Computed values

| Crystal | Symmetry | Method | Theoretical band gap [eV] |
|---|---|---|---|
| CaZn₁₁Ti₂₄O₆₀ | Imm2 | HSE06 | 4.67 |